Experiment gives WSi2 (hexagonal, P6222) a band gap of 0.4 eV (film, from temperature dependence of resistivity, resistivity versus temperature). mBJ predicts that hexagonal tungsten disilicide (P6$_{2}$22) (remark: doubtful: the gap is so narrow that the bands may be crossed or inverted) has a calculated E$_{gap}$ of 0.10 eV.
r²SCAN predicts that Ti2FeCu (P4/mmm) has a density of 6.636 g cm⁻³, a ⟨d$_{NN}$⟩ of 2.575 Å, a unit cell dimension a of 2.948 Å, a cell length c of 6.194 Å and a mean Ti-site bond distance (CN = 14) of 2.769 Å.
SCAN gives InB4P2As3 (Imm2) a formation energy from the elements of -0.04 eV/atom.
In experiments on unstrained Bi2Te3 (R-3m), the hole mass is 0.21 m_e (300 K). r²SCAN+D3(BJ) gives rhombohedral bismuth telluride ([0001] axis strained uniaxially by +2.4%) a m$_{h}$* (harmonic average over directions) of 0.254 m₀.